DFT results

We ran PBEsol on MgGeN2 in P63/mmc and found that its lowest ω_opt(Γ) (< 0 if imaginary) is -82.16 cm^-1.